Computed values

crystal & space group & system & method & remark & result \\
\hline
Hf$_{0.5}$Zr$_{0.5}$O$_2$ with the monoclinic P21/c structure, Y acceptors on 6.25% of the cation sublattice, O-site vacancies (1.56%) providing charge compensation & - & epitaxial constraint: polar phase (001), biaxial strain +3%, orientation of lowest energy for this phase, 1 SQS, Hf$_{15}$Zr$_{15}$Y$_2$O$_{63}$ & DFT-r2SCAN & not checked against measurements & pseudocubic short-axis length 5.137 Å; b$_{pc}$ (a$_{pc}$ ≤ b$_{pc}$ ≤ c$_{pc}$) 5.219 Å; pseudocubic long-axis length 5.436 Å \\
reaction Ti(CH3)Cp2* → TiCp2* + CH3* on Si-terminated C54-TiSi2(111) & - & - & RPBE//rev-vdW-DF2 & no saddle, as the path falls straight to the products & forward barrier on the proposed reaction coordinate, measured from the adsorbed reactant 0.36 eV \\
cyclo[CH(O)CHCHCHCHCH](ads) + O(ads) → cyclo[CCHCH(O)CHCHCH](ads) + OH(ads) on Rh(211) & - & - & harmonic transition-state theory on optB88-vdW//rev-vdW-DF2 & the same calculation in rev-vdW-DF2 missed its lab check on barriers & log10(k$_{rev}$/s⁻¹) at 300 °C, per site at unit coverages 6.5 \\
MoOCl$_4$ adsorbed on O-precovered Mo(110) with 5.3 O atoms per nm² & - & 1.12 nm² of surface per periodic cell & optB88-vdW//rev-vdW-DF2 & the same calculation in rev-vdW-DF2 missed its lab check on clean surfaces; the layer rearranges into a higher form than its reference, and a lower one may exist; an adsorbed state may be short-lived; it may split as it lands & E$_{ads}$ (negative if bound) -4.82 eV; ΔΔE_ads vs. clean surface (positive = weaker binding) 1.16 eV \\
metathesis reaction WCl$_6$ + Al(C$_2$H$_5$)$_3$ → W(C$_2$H$_5$)Cl$_5$ + Al(C$_2$H$_5$)$_2$Cl in the gas phase & - & - & r2SCAN-D4//ωB97X-D3(BJ) & not checked against measurements & enthalpy of reaction at 298 K -66.7 kJ mol⁻¹ \\
polar orthorhombic (Pca21) HfO2 with Sn on 18.8% of the cation sites & - & stress-free, one quasi-random Hf26Sn6O64 cell, uniform polarization reversal with oxygen crossing the cation planes, through Pbcm & HSE06 on r2SCAN+rVV10 geometries & not checked against measurements & energy barrier for polarization reversal 195.2 meV per formula unit \\
gas-phase reaction SiF3(OtBu) → SiF3 + OtBu & - & - & PBE0-D3(BJ) & not checked against measurements & reaction enthalpy for bond cleavage at 298 K 506.3 kJ mol⁻¹; entropy change of the reaction at 298 K and 1 bar 181 J/(mol K) \\
an antiparallel bilayer of PtS2 sliding from AbC AcB to AbC BaC stacking & - & under a vertical pressure of 8 GPa, sites lettered from the bottom, anions in capitals & r2SCAN+rVV10 & not checked against measurements & lattice parameter fixed to that of the isolated monolayer 3.527 Å; electrostatic potential step change (top − bottom, in vacuum) -385.1 mV; out-of-plane 2D switchable polarisation (magnitude of ΔP$_z$/2) 1.705 pC/m; interlayer sliding barrier 78.83 meV per unit cell; barrier height per unit area along the sliding path 7.316 meV/Å^2; critical shear stress for interlayer sliding 1779 MPa \\
InGaZnO$_4$ & P2/m, No. 10 & Mn$_{Ga}$, cation-ordered structure, total magnetic moment 2 μB for q = +2 and 3 μB for q = +1 & HSE06 + one-dimensional multiphonon theory & such values missed their lab check badly, and real capture can be far faster & direct multiphonon hole capture cross-section at 300 K, charge state +1 2.6e-21 cm²; direct multiphonon hole capture cross-section at 150 K, charge state +1 9.5e-24 cm²; direct multiphonon hole capture cross-section at 450 K, charge state +1 3.7e-20 cm²; hole trapping coefficient at 300 K via direct multiphonon emission, trap charge state +1 prior to capture 2.1e-14 cm³/s; E$_a$(σ$_p$) near 300 K, q = +1 before capture 0.19 eV \\
the (10-10) surface of α (corundum, R-3c) Al2O3 & - & with water at a chemical potential of -1.0 eV from a free molecule's energy at 0 K, lowest termination found & r2SCAN+rVV10 & this method missed its lab check & surface energy 1.24 J/m² \\
gaseous WFCl3 & - & name: trichlorofluorotungsten & B2GP-PLYP-D3(BJ)//ωB97X-D3(BJ) & not checked against measurements & vertical IE 8.33 eV; first adiabatic ionization energy 8.08 eV; adiabatic electron affinity (AEA) 2.17 eV; vertical detachment energy (VDE) of the anion 3.31 eV \\
gaseous AlCl(SH)⁻ & - & singlet, anion of: chloro(sulfanyl)aluminium & ωB97X-D3(BJ) & - & harmonic frequency 1 of 6 (lowest to highest) 139 cm-1; harmonic frequency 2 of 6 (lowest to highest) 312 cm-1; harmonic frequency 3 of 6 (lowest to highest) 358 cm-1; harmonic frequency 4 of 6 (lowest to highest) 376 cm-1; harmonic frequency 5 of 6 (lowest to highest) 620 cm-1; harmonic frequency 6 of 6 (lowest to highest) 2740 cm-1 \\
[Hf(OH)$_4$(H$_2$O)$_2$](aq) + NCS⁻(aq) + H⁺(aq) ⇌ [Hf(NCS)(OH)$_3$(H$_2$O)$_2$](aq) + H$_2$O & - & ligand, in any protonation state: thiocyanate & LC-ωPBE-D3(BJ)/SMD//B3LYP-D4 with no outer waters and a literature proton hydration energy & not checked against measurements, and ωB97M-V/SMD's mean absolute error on binding constants is 8.1 log units & logarithmic equilibrium constant log K at 25 °C 11.3 \\
Ge dangling bond (backed by two Ge and one O) with P in place of the Ge near the interface of SiO2 on Ge(001) & - & at a depth of 0.6 Å in the Ge from interface 1 & DFT-HSE06 & one site in one model & net magnetic moment (spin only) in charge state +2 0.00 Bohr magnetons; shortest bond length of the P atom, to O, charge state +2 1.61 Å; IAO charge of the P atom, charge state +2 1.11 e \\
isolated neutral S–Cd atom pair & - & lowest-energy state found, zero impact parameter, as a function of c.m. collision energy & scalar-relativistic r2SCAN & not checked against measurements & minimum internuclear distance at a collision energy of 1 eV 1.827 Å; minimum internuclear distance at a collision energy of 3 eV 1.720 Å; minimum internuclear distance at a collision energy of 10 eV 1.531 Å; minimum internuclear distance at a collision energy of 30 eV 1.299 Å; minimum internuclear distance at a collision energy of 100 eV 1.023 Å; minimum internuclear distance at a collision energy of 300 eV 0.798 Å \\
SiO$_2$(101) surface (α-cristobalite) bearing 4.9 OH/nm² as single silanols & - & reaction Mo(CO)6 → Mo(CO)5* + CO (neutral ligand's displacement), cell cross-section 1.63 nm² parallel to the surface & r2SCAN+rVV10 & - & d(Mo–O) at the TS (bond formed) 2.72 Å; transition-state interatomic distance of the Mo–C bond broken in the reaction 2.83 Å; lower bound on the imaginary vibrational wavenumber of the transition state 110 cm-1 \\
a-HfO$_2$ (6.7 OH/nm²) & - & Hf(NO3)4 adsorbed, cell footprint 1.19 nm² & transition-state theory on r2SCAN+rVV10 & not checked against measurements; a lower, reacted state exists; one patch of a glass that a learned potential made & Arrhenius activation energy E$_a$,des for desorption of the intact molecule, T = 250 °C 2.43 eV; log10 of the pre-exponential for desorption of the adsorbed molecule without reaction, in s⁻¹, at 250 °C 20.7; log10[k$_{des}$,mol (s⁻¹)] at 150 °C -8.3; log10[k$_{des}$,mol (s⁻¹)] at 250 °C -2.8; log10[k$_{des}$,mol (s⁻¹)] at 350 °C 1.0; log10[k$_{des}$,mol (s⁻¹)] at 450 °C 3.7 \\
Si & - & H$_{i}$-Au$_{Si}$, charge 0, Cs symmetry, local vibrational mode: the 2nd highest of 2, mainly a stretch of Si-H & DFT-r2SCAN & the ground state's spin is unsure; less sure, as it changed much in a smaller cell; rough, as the stretch pulls hard on its neighbours & harmonic wavenumber ν̃ 1038 cm-1; harmonic frequency with the defect's H replaced by D 756 cm-1; harmonic vibrational frequency with silicon-30 substituted for silicon-28 at a site 1.69 Å from the defect's hydrogen atom 1036 cm-1 \\
the gas-phase dissociation W(NtBu)(NMe2)2 → W(NMe2)2 + NtBu & - & - & ωB97M-V//ωB97X-D3(BJ) & not checked against measurements; a ground state's spin is unsure & 0 K bond dissociation energy 5.67 eV \\
Fe & Im$\bar{3}$m, No. 229 & cleavage along a (110) plane doped with Pd at Fe sites, Pd coverage 4.55 atoms nm⁻² or 1 per 4 primitive 1×1 cells, no net cell charge, cleavage through a 1.97 Å interlayer gap, Pd on the relaxed free surface after separation & DFT-PBEsol & - & net Bader charge of palladium -0.67 e; shortest Pd-Fe interatomic distance 2.415 Å; vertical position of Pd with respect to the outermost host atom (positive outward) 0.02 Å; Pd site moment, m(Pd) 0.43 Bohr magnetons \\
Gd-doped polar orthorhombic Hf$_{0.5}$Zr$_{0.5}$O$_2$ (Pca2₁) with Gd on 6.25% of cation sites and charge-compensating vacancies on 1.56% of O sites & - & (001) film, -3% biaxial strain, Hf$_{15}$Zr$_{15}$Gd$_2$O$_{63}$ SQS cell, homogeneous polarization switching via the tetragonal phase & r2SCAN+rVV10 & 4f levels left out & volume per cation site (TS) 32.54 Å^3; calculated bandgap energy (at the transition state) 3.95 eV \\
amorphous phase of In-Ga-Zn-O with 2:1:2 cation stoichiometry & - & Zn atom (bonded to 4 O; 3.93 Å from the defect) at interstitial H (charge -1; as H on metal; nearest metals Zn at 1.5 Å, Zn at 1.9 Å, Zn at 2.3 Å, In at 2.7 Å and Zn at 3.3 Å) & HSE06 on r2SCAN geometries & such values missed their lab check; a learned potential made the glass; usually not the lowest form at this charge; includes a lasting rearrangement of the glass & zinc-67 quadrupolar coupling C_Q -11.1 MHz \\
AlH$_2$(N(CH$_3$)$_2$)* → AlH$_2$* + N(CH$_3$)$_2$* on the Al-terminated RuAl(100) surface & - & - & harmonic transition-state theory on rev-vdW-DF2 & this method missed its lab check on barriers & log10 of the forward rate coefficient in s⁻¹ at 200 °C 1.7; log10 of the forward rate coefficient in s⁻¹ at 300 °C 3.6; log10 of the forward rate coefficient in s⁻¹ at 400 °C 5.0; log10(k$_{rev}$/s⁻¹) at 300 °C, per site at unit coverages 9.3; log10 of the reaction probability per gas-surface collision at 300 °C 0.0 \\
polar orthorhombic (Pca21) ZrO$_2$ & - & single-domain (001) epitaxial film at -2% in-plane biaxial strain, 1 ∥ long axis, 3 ∥ polarization defined relative to the fluorite phase & DFT-r2SCAN & not checked against measurements & elastic constant C$_{44}$ 90 GPa; elastic constant C$_{55}$ 98 GPa; elastic constant C$_{66}$ 143 GPa \\
argutite (GeO$_2$) & - & Va$_{Ge}$-F$_{O}$, charge -2, spin 1/2, about Cs symmetry, nucleus: Ge with 6 O at 1.86 to 1.91 Å, 1.91 Å from the atom with the most spin & DFT-HSE06 & - & ⁷³Ge quadrupolar coupling constant 13.9 MHz; asymmetry parameter η 0.34; ∫(ρ↑ − ρ↓) dV over the atom's Voronoi cell -0.008 electrons; s-projected spin magnetization within the atom's PAW sphere -0.004 electrons; p-orbital spin population in the atom's PAW sphere -0.009 electrons; integrated d spin density inside the atomic PAW sphere -0.001 electrons \\
polar orthorhombic (Pca21) HfO2 with Mg on 3.12% of the cation sites and compensating vacancies on 1.56% of the O sites & - & (001) film at +1% biaxial strain, one quasi-random Hf31MgO63 cell & DFT-PBEsol & not checked against measurements & ε$_r$^S (static, mean) 23.1; static dielectric constant perpendicular to the film plane at constant strain 23.4; mean optical dielectric constant 5.05; clamped static relative permittivity along a (long axis) 20.4; static relative permittivity ε$_r$ along the b axis at constant strain 25.5; static dielectric tensor component ε$_{33}$ at fixed strain, with 3 along the polar axis c 23.4 \\
gas-phase negative ion formation via e⁻ + SiFBrI2 → SiFI2 + Br⁻ & - & - & PBE0-D3(BJ)//ωB97X-D3(BJ) & not checked against measurements & thermochemical reaction threshold ΔE(0 K) 0.46 eV \\
fragmentation of adsorbed Al(CH3)Cl2 into AlCl2 and CH3 adspecies on Al-terminated Al3Ta(110) & - & - & harmonic transition-state theory on optB88-vdW//rev-vdW-DF2 & the same calculation in rev-vdW-DF2 missed its lab check on barriers; the saddle has no imaginary mode on a rigid slab & log10 of the forward rate coefficient in s⁻¹ at 200 °C 3.3; log10 of the forward rate coefficient in s⁻¹ at 300 °C 4.9; log10 of the forward rate coefficient in s⁻¹ at 400 °C 6.1; log10(k$_{rev}$/s⁻¹) at 300 °C, per site at unit coverages 9.7; log10 of the reaction probability per gas-surface collision at 300 °C 0.0 \\
ionizing collision of an electron with a free RuH$_2$(PF$_3$)$_2$ molecule producing RuH(PF$_3$)$_2$ + H⁺ + 2e & - & - & ωB97M-V//ωB97X-D3(BJ) & not checked against measurements & thermochemical reaction threshold ΔE(0 K) 16.45 eV \\
beta-Si$_3$N$_4$ & - & C$_{Si}$-C$_{Si}$, charge -1, spin 1/2, about C1 symmetry, nucleus: C with 3 N at 1.45 to 1.47 Å, part of the defect and with the most spin & r2SCAN on HSE06 geometries & this charge is never the stable one; in a test radical the isotropic part was over 25% off the all-electron value & ¹³C isotropic hyperfine parameter a$_{iso}$ 309 MHz; dipolar part of the ¹³C hyperfine interaction, (A∥ − A$_{iso}$)/2 77.1 MHz \\
the aqueous cleavage of the Si-O bond of Si(OH)3-OSi(OH)3 (a cluster model of SiO2) by HF with acetic acid & - & 3 further explicit waters, etchant at 1 mol/L, its parts already together, associative path & ωB97M-V/C-PCM//B3LYP-D4 & this method missed its lab check & ΔG(separated reactants → product complex) at 25 °C 6.6 kJ mol⁻¹ \\
rutile SnO2 & P42/mnm & Al on Sn's site next to Ta on Sn's site, charge 0, atom: Ta with 6 O at 1.95 to 2.07 Å, part of the defect & HSE06 ΔSCF on r2SCAN geometries & such values missed their lab check, which had only other elements; the frozen core may make Ta's shifts 10 to 20% too large & Ta 4f BE shift referenced to the tantalum-on-tin defect with charge +1 -0.47 eV \\